[r²SCAN] S GB diffusion in fcc Rh (along the Σ3(112)[1-10] STGB) (remark: this method missed its lab check): E_segr vs the solute in its ground-state site in bulk Rh (<0 = bound) = -1.24 eV